| formula | space group | functional | remark | mixing enthalpy with respect to I4mm Rb$_{2}$NbSeCl$_{5}$ and I4mm Rb$_{2}$NbSeBr$_{5}$ [meV atom⁻¹] |
|---|---|---|---|---|
| Rb2NbSeBr4Cl | I4mm | HSE06 | doubtful: it includes the strain energy of another functional's geometry | 6.245 |